DFT results

When SrHN (space group Pnma) is calculated with GW (G0W0@r2SCAN), the theoretical bandgap is 3.4 eV.
We ran HSE on the (11-20) surface of Ge2STe (space group R3m) (4.0 Å film) and found that its theoretical bandgap is 1.4 eV.
When the (001) surface plane of magnesium carbide (Mg2C3) (space group Pnnm) (9.3 Å thick layer) is calculated with HISS, the theoretical bandgap is 2.0 eV.
When Ga4AlBN4BiSb (space group Cm) is calculated with AM05, the theoretical bandgap is 0.0 eV.
We ran r²SCAN on the (100) surface plane of intermetallic TiPd2Sn (space group I4/mmm) (6.4 Å thick layer) and found that its theoretical bandgap is 0.0 eV.
When SeO2 (space group Pmc21) is calculated with RS-DDH, the theoretical bandgap is 6.0 eV.
When the (010) surface plane of titanium gallium fluoride (TiGa2F8) (space group C2/m) (10.3 Å thick layer) is calculated with GGA-PBEsol, the theoretical bandgap is 1.1 eV.
When the (11-20) surface plane of rubidium yttrium thallium sulfide (RbY2TlS4) (space group P-6m2) (8.0 Å thick layer) is calculated with r²SCAN, the theoretical bandgap is 2.7 eV.
We ran HSE on tantalum copper germanide (Ta5Cu4Ge4) (space group I4/m) and found that its theoretical bandgap is 0.0 eV.
We ran WC on the (010) surface of SrYCuSe3 (space group P21/m) (8.1 Å film) and found that its theoretical bandgap is 1.6 eV.
We ran evGW@r2SCAN on Cs2NaAs (space group P63/mmc) and found that its theoretical bandgap is 1.0 eV.
We ran HSE on a (10-10) film of Sr2Zn6Ga3 (about 13 Å thick (on the ordered crystal's own axes), with In for the outermost Ga) and found that its theoretical bandgap is 0.0 eV.